DFT results

Calculations on an ultrathin sheet of CdCl2-type cobalt chloride (1L nanosheet) with r2SCAN+SOC yield a conduction band minimum below the vacuum level of 5.4 eV.

Calculations on a (010)-oriented BiGaO$_3$ surface (Pmc2$_1$) (5.9 Å slab) with HSE06 yield a conduction band minimum below the vacuum level of 3.2 eV.

With HSE06@PBE, we obtain for an ultrathin sheet of HfZrSSe$_3$ (Cm) (2L) a conduction band minimum below the vacuum level of 4.8 eV.

With HISS+SOC, we obtain for a (010)-oriented gallium niobate surface (P2/c) (11.1 Å slab) a conduction band minimum below the vacuum level of 4.0 eV.

Calculations on a (110)-oriented Ra$_2$PbTeO$_6$ surface (Fm$\bar{3}$m) (6.2 Å slab) with HISS yield a conduction band minimum below the vacuum level of 2.1 eV.

With r2SCAN, we obtain for a (10$\bar{1}$0)-oriented CsInBr$_3$ surface (R$\bar{3}$) (7.0 Å slab) a conduction band minimum below the vacuum level of 3.5 eV.

Calculations on a (11$\bar{2}$0)-oriented Rb$_2$NaMnH$_6$ surface (P$\bar{3}$m1) (8.9 Å slab) with r2SCAN yield a conduction band minimum below the vacuum level of 1.7 eV.

With r2SCAN, we obtain for a (001)-oriented BaCdS$_2$ surface (Pnma) (20.7 Å slab) a conduction band minimum below the vacuum level of 4.1 eV.

Calculations on a (010)-oriented ordered In$_{0.5}$Ga$_{0.5}$As surface (Pmc2$_1$) (14.4 Å slab) with r2SCAN yield a conduction band minimum below the vacuum level of 4.1 eV.

Calculations on a sheet of WMo2Se3Te3 with r2SCAN (remark: doubtful) yield a conduction band minimum below the vacuum level of 3.7 eV.

Calculations on a (100)-oriented ordered Mg$_{0.5}$Hg$_{0.5}$Te surface (Pmn2$_1$) (9.2 Å slab) with HSE06 yield a conduction band minimum below the vacuum level of 3.7 eV.

With r2SCAN+rVV10, we obtain for an ultrathin sheet of romarchite (tin monoxide) (2L) a conduction band minimum below the vacuum level of 3.5 eV. In the lab, SnO (P4/nmm) shows an electron affinity of 3.8 eV (printed film about 4 nm thick, UPS).

Calculations on a (100)-oriented RbLiWO$_4$ surface (I$\bar{4}$) (5.8 Å slab) with r2SCAN yield a conduction band minimum below the vacuum level of 1.3 eV.

With HSE06, we obtain for a (11$\bar{2}$0)-oriented CsNaCd$_2$Sb$_2$ surface (P$\bar{3}$m1) (12.1 Å slab) (remark: doubtful: this k-mesh is coarse for a metal) a conduction band minimum below the vacuum level of 2.9 eV.

With PBEsol, we obtain for a (001)-oriented CaMnF$_6$ surface (Fm$\bar{3}$m) (4.0 Å slab) a conduction band minimum below the vacuum level of 5.8 eV.

Calculations on the (11-20) surface of CdHgZnTe3 (P3m1) (9.0 Å film) with PBEsol yield a conduction band minimum below the vacuum level of 4.0 eV.